First-principles data

PBEsol predicts that polar orthorhombic (Pca21) HfO2 with Ca on 3.12% of the cation sites and compensating vacancies on 1.56% of the O sites (stress-free, one quasi-random Hf31CaO63 cell, uniform polarization reversal with the polar and spacer layers swapping roles) (remark: not checked against measurements; another path to the same state is lower) has a switching barrier of 98.1 meV per formula unit. HSE06 on r²SCAN geometries predicts that an O atom (bonded to 1 Ga and 2 Zn at 1.80 to 1.99 Å) in amorphous In-Ga-Zn oxide (In:Ga:Zn = 1:4:1) (defect-free, quenched sample 2) (remark: such values missed their lab check; a learned potential made the glass) has a quadrupole coupling C_Q of ¹⁷O of 3.79 MHz. rev-vdW-DF2 on r²SCAN+rVV10 geometries predicts that the reaction Hf-O + CH3OH → Hf-OCH3 + H-O of one molecule with one Hf-O bond in a-HfO2 (for one representative 2.2 Å Hf–O bond, attacked Hf coordinated by 8 O, leaving O by 3 Hf, at 103° and 144° to the breaking bond) (remark: barely checked against measurements; a learned potential made the glass; other bonds change too; probably about 0.2 eV too low, to judge by coupled cluster on molecules; the search is unsure in glasses with a metal; includes the molecule's move from another atom, where it may react more easily; the attacked bond doesn't fully break) has an activation barrier (from the molecule's lowest state beside the bond) of 1.96 eV. r²SCAN+rVV10 predicts that the reaction NH3(g) → NH2* + H* (dissociative adsorption; NH2 goes to the Ga atom and H to the N atom) at two bonded surface atoms (bare Ga and bare N) on clean GaN:In (10-10) (one In on the closest like outermost-layer site not bonded to the site of interest) (slab model with a 1.32 nm² lateral cell) has a N-Ga distance at the transition state (a bond that the reaction forms) of 1.99 Å, a H-N distance at the transition state (a bond that the reaction forms) of 1.40 Å, a N-H distance at the transition state (a bond that the reaction breaks) of 1.27 Å and a lower bound on the transition state's imaginary frequency of 1366 cm-1. ωB97M-V//ωB97X-D3(BJ) predicts that the TaO + O⁻ channel of DEA to gaseous TaO2 (remark: not checked against measurements) has a thermochemical threshold energy at 0 K of 5.04 eV. ωB97M-V//ωB97X-D3(BJ) gives the gas-phase reaction Ru(tmm)(CO)2 + Si(NH2)(OSiH3)3 → RuH(NHSi(OSiH3)3)(tmm)(CO)2 (second reactant: a molecular model of an amino group on oxide; surface modeled: silicon oxynitride; tmm: trimethylenemethane) (remark: not checked against measurements; the saddle lies below the product) an activation enthalpy at 298 K (from separated reactants, singlet path) of 69.9 kJ/mol. RPBE-D3//r²SCAN+rVV10 predicts that SiF4 adsorbed on fluorinated β-Ga2O3(010), with 2.9 terminal F and 8.7 bridging F per nm² (coverage 0.73 per nm², intact) (remark: not checked against measurements; the surface is metastable, as it has a lower form) has an adsorption energy (negative if bound) of -0.26 eV. r²SCAN+rVV10 on rescaled rev-vdW-DF2 geometries gives Ag in place of one Ru atom 4.2 Å below the Ru(0001) surface (remark: the same calculation in rev-vdW-DF2 missed its lab check on pure metals) a substitution energy (Ag taken from solid Ag, Ru returned to solid Ru) of 1.75 eV. LDA predicts that wurtzite ZnO with Li on 25% of the cation sites and B on 25% of the cation sites (stress-free, one quasi-random Zn24Li12B12O48 cell) (remark: not checked against measurements) has an electromechanical coupling kt² of 4.3 %. r²SCAN+rVV10//rev-vdW-DF2 gives the reaction CH3CH2C* → CH3CHC* + H* on Al-terminated Al3Ti(110) (remark: not checked against measurements) a reaction energy (each species adsorbed separately) of 0.28 eV. ωB97X-D3(BJ) predicts that an intermediate complex in the ligand exchange IrF6 + Al(C2H5)3 → Ir(C2H5)F5 + Al(C2H5)2F in the gas phase (quartet, whose only reacting bonds are the old Ir-F and the new Al-F) has an entropy at 298 K and 1 bar relative to the separated reactants of -136.4 J/(mol K), a F-Al distance (shorter additional bond between the two reactants) of 1.84 Å, a F-Al Mayer bond order (shorter additional bond between the two reactants) of 0.63, a F-Al distance (longer additional bond between the two reactants) of 1.85 Å, a F-Al Mayer bond order (longer additional bond between the two reactants) of 0.62 and a total Hirshfeld charge on the first reactant's atoms of -0.63 e. rev-vdW-DF2 predicts that the band of the symmetric N-H stretch of hydrogen-bonded NH2 bonded to Si (6 modes per cell) on β-Si3N4(10-10) with NH2 and NH coverages of 4.5 and 4.5 nm⁻² (computational cell 1.3 nm² in area) (remark: such values missed their lab check in r2SCAN+rVV10) has a harmonic wavenumber (intensity-weighted mean) of 3301 cm-1. r²SCAN with semicore states predicts that an O atom (bonded to 4 In at 2.10 to 2.33 Å) in amorphous In-Ga-Zn oxide (In:Ga:Zn = 4:1:1) (defect-free, quenched sample 2) (remark: such values missed their lab check; a learned potential made the glass; the sign means little, as η is near 1) has a quadrupole coupling C_Q of ¹⁷O of 2.28 MHz. HSE06 on r²SCAN geometries gives an O atom (of a hydroxyl; neighbours Zn at 1.99 Å (which has 4 O), In at 2.16 Å (6 O), In at 2.51 Å (6 O); H at 0.971 Å; 0.97 Å from the defect) at interstitial H (charge +1; as a hydroxyl; nearest metals Zn at 2.3 Å, In at 2.5 Å, Zn at 2.6 Å, In at 2.6 Å and In at 2.8 Å) in amorphous In-Ga-Zn oxide (In:Ga:Zn = 2:2:1) (remark: such values missed their lab check; a learned potential made the glass) a quadrupole coupling C_Q of ¹⁷O of -5.95 MHz and a field-gradient asymmetry η of 0.49. r2SCAN gives As on Si's site next to interstitial O in alpha-quartz SiO2 (space group P3221) (in its lowest form at each charge) (remark: not checked against measurements) a transition level above valence band (0/-1) of 2.12 eV, a pressure coefficient of the transition level's height above the valence band (0/-1) of 103 meV/GPa and a pressure coefficient of the transition level's depth below the conduction band (0/-1) of -10 meV/GPa. LAK on r²SCAN geometries gives an O atom (neighbours Zn at 1.97 Å (which has 4 O), Zn at 1.99 Å (4 O), Zn at 2.00 Å (4 O), Zn at 2.06 Å (4 O); 2.39 Å from the defect) at interstitial H (charge 0; as H on metal; nearest metals Zn at 1.7 Å, Zn at 2.0 Å, Zn at 2.0 Å, Zn at 2.7 Å and Zn at 3.1 Å) in a-In-Zn-O (cation ratio In:Zn = 1:3) (remark: a learned potential made the glass; the structure isn't a minimum in HSE06; this form is never the stable one in HSE06) a net s spin on the atom (in its PAW sphere) of 0.005 electrons and a net p spin on the atom (in its PAW sphere) of 0.077 electrons. ωB97M-V//ωB97X-D3(BJ) gives the gas-phase dissociative ionization e⁻ + FeCpMe(CO) → FeMe(CO)⁺ + Cp + 2 e⁻ (remark: not checked against measurements) a thermochemical threshold energy at 0 K of 10.23 eV. transition-state theory with Eckart tunneling on PW6B95-D3(BJ)//ωB97X-D3(BJ) (ωB97X-V for some structures) gives the gas-phase silylation Ni(acac)2 + SiH4 → Ni(SiH3)(acac) + Hacac (Hacac: acetylacetone (enol), acac: acetylacetonate) (remark: not checked against measurements; a ground state's spin is unsure) a log10 of the rate constant in cm³ molecule⁻¹ s⁻¹ (100 °C, high-pressure limit) of -33.3, a log10 of the rate constant in cm³ molecule⁻¹ s⁻¹ (200 °C, high-pressure limit) of -29.0, a log10 of the rate constant in cm³ molecule⁻¹ s⁻¹ (300 °C, high-pressure limit) of -26.1 and a log10 of the rate constant in cm³ molecule⁻¹ s⁻¹ (400 °C, high-pressure limit) of -24.1. HSE06 on r²SCAN geometries gives an O atom (bonded to 3 In and 1 Zn; 3.14 Å from the defect) at an O vacancy (charge 0; the missing O was bonded to 4 In; nearest metals In at 2.0 Å, In at 2.0 Å, In at 2.5 Å, In at 3.0 Å and Zn at 3.4 Å) in amorphous mixed oxide of indium, gallium and zinc in the atomic proportions 10:1:1 (remark: such values missed their lab check; a learned potential made the glass; it may ionize in a larger cell) a quadrupole coupling C_Q of ¹⁷O of 2.25 MHz. PBEsol on rescaled r²SCAN geometries gives a free-standing (111) nanofilm (thickness 0.61 nm) of CoSi2 (cobalt silicide) (space group Fm-3m, No. 225) (6-atomic-layer slab, both surfaces Si-terminated, unrelaxed spacing of 0.77 Å to the subsurface Co layer, ordered O adlayer (8.2 atoms/nm²) on the top surface, T = 300 K, transport along [1-21]) (remark: not checked against measurements) a ballistic conductance per width (Fermi level shifted by -0.2 eV) of 4.94 G₀/nm, a ballistic conductance per width (Fermi level shifted by -0.1 eV) of 6.80 G₀/nm, a ballistic conductance per width (Fermi level shifted by +0.1 eV) of 6.36 G₀/nm and a ballistic conductance per width (Fermi level shifted by +0.2 eV) of 5.74 G₀/nm. r²SCAN+rVV10 gives polar orthorhombic (Pca21) Hf0.5Zr0.5O2 with Al on 6.25% of the cation sites and Ta on 6.25% of the cation sites (cell and ions relaxed to zero stress, single Hf14Zr14Al2Ta2O64 SQS cell, single-domain state, 1 along the long axis, 3 along P measured from the fluorite phase) (remark: not checked against measurements) an elastic constant C11 of 337 GPa, an elastic constant C22 of 392 GPa, an elastic constant C33 of 391 GPa, an elastic constant C23 of 130 GPa, an elastic constant C13 of 96 GPa and an elastic constant C12 of 127 GPa. RPBE//r²SCAN+rVV10 predicts that the reaction La* + en(g) → La(en)* (en = ethylenediamine) at a top La atom (originally bonded to 9 F) on LaF3(0001) slab (periodic surface cell, 1.33 nm² in area) (remark: not checked against measurements) has a reaction energy of the ligand's uptake of -0.48 eV. r2SCAN gives Mo on Al's site in a stack of amorphous Al2O3 between Mo(110) electrodes with 6.2 more O per nm² (interface #2, 9.5 Å from the electrode's outermost atomic layer, in amorphous Al2O3, CN = 4 (O), 8.9×10¹³/cm²) (remark: one site in one model; includes a wider rearrangement of the stack; not checked against measurements) a formation energy at the electrode's Fermi level (against bcc Mo and fcc Al) of 5.63 eV. r2SCAN gives polar orthorhombic (Pca21) HfO2 with Sc on 6.25% of the cation sites and W on 3.12% of the cation sites (stress-free, one quasi-random Hf29Sc2WO64 cell) a mean static permittivity (at fixed strain) of 22.5, a static permittivity along the long axis a (at fixed strain) of 19.6, a static permittivity along b (at fixed strain) of 24.6 and a static permittivity along the polar axis c (at fixed strain) of 23.2. r²SCAN+rVV10 gives an m-ZrO2 (111) slab in vacuum (P21/c, 5 cation layers) (surface substitution 3 O → 2 N, coverage 1 per 49 Å² on each side) (remark: not checked against measurements) a mean bond length in cation layer 1 (counted from the surface, mean of both faces) of 2.106 Å, a mean bond length in cation layer 2 (counted from the surface, mean of both faces) of 2.152 Å and a mean bond length in cation layer 3 (counted from the surface, mean of both faces) of 2.141 Å. LAK on r²SCAN geometries predicts that an O atom (bonded to 2 Ga and 2 Zn; 3.32 Å from the defect) at interstitial H (charge -1; as H on metal; nearest metals Ga at 1.7 Å, Ga at 1.7 Å, Ga at 2.8 Å, Ga at 3.1 Å and Zn at 3.3 Å) in amorphous mixed oxide of indium, gallium and zinc in the atomic proportions 2:1:1 (remark: such values missed their lab check; a learned potential made the glass; usually not the lowest form at this charge) has a quadrupole coupling C_Q of ¹⁷O of -3.06 MHz. r²SCAN+rVV10 gives a single Ru adatom on Co(0001) with Si in a quarter of its top layer (remark: not checked against measurements; the added element's arrangement is assumed) a hopping diffusion barrier in the easiest direction of 0.188 eV. TASK predicts that a near-interface hydrogen interstitial in Al2O3/4H-SiC(0001) (4.8 Å into the 4H-SiC from interface 2, the C face, (000-1), of 4H-SiC against Al2O3, bonded to 1 C + 1 Si at charge +1, bonded to 3 Si at charge -1) (remark: one site in one model; a metastable level in HSE06; the same calculation in HSE06 missed its lab check) has a transition level above valence band of 4H-SiC (+1/0) of 2.17 eV and a transition level above valence band of 4H-SiC (0/-1) of 0.71 eV. ωB97M-V//ωB97X-D3(BJ) gives gaseous ReI5 (name: rhenium pentaiodide) (remark: spin-contaminated) a I 5p share of the orbital emptied by vertical ionization of 86 %, a Re 5d share of the orbital emptied by vertical ionization of 13 % and a root-mean-square radius of the orbital emptied by vertical ionization of 2.1 Å. RPBE gives molybdenum at the [1-10] tilt Σ11 (113) symmetric coincidence-site-lattice grain boundary in FCC Rh (one segregated atom for every 0.84 nm² of boundary) (remark: only its sign in r2SCAN was checked against measurements) a Rice-Wang change in the work of separation per solute atom (negative if embrittling) (solute left where the cleavage finds it) of 0.14 eV. LAK on r²SCAN geometries predicts that an O atom (bonded to 1 In and 2 Ga; 2.88 Å from the defect) at an O vacancy (charge +2; the missing O was bonded to 1 In, 1 Ga and 1 Zn; nearest metals Zn at 1.7 Å, Ga at 2.0 Å, In at 2.3 Å, Ga at 2.6 Å and Ga at 2.8 Å) in amorphous mixed oxide of indium, gallium and zinc in the atomic proportions 1:3:2 (remark: such values missed their lab check; a learned potential made the glass) has a quadrupole coupling C_Q of ¹⁷O of 4.10 MHz. r²SCAN+rVV10 gives one Mo atom on free-standing monolayer 1H-MoS2 with a vacancy of one Mo and all its six S neighbours (adatom binding site, substrate supercell of 74 atoms) a highest filled level relative to the vacuum (on the atom's side) of -5.80 eV and a lowest empty level relative to the vacuum (on the atom's side) of -5.31 eV.